Simulation summary

According to GGA-PBE, neutral antisite tin on the germanium sublattice in zinc-blende Sn$_{0.5}$Ge$_{0.5}$ (32-atom supercell) has a density of states within about 0.4 eV of the Fermi level of 0.071 states/eV per atom.